Simulation summary

When Na$_{2}$Bi$_{2}$O$_{2}$SSe (space group P4mm, no. 99) (+1.5% uniaxial strain along [001]) is calculated with r²SCAN, the lowest optical-branch frequency at the BZ center (negative for an imaginary mode) is -39.75 cm^-1, the orientationally averaged electronic relative permittivity ε$_{r}$,∞ is 7.168 and the long-wavelength index of refraction (isotropic average) is 2.677.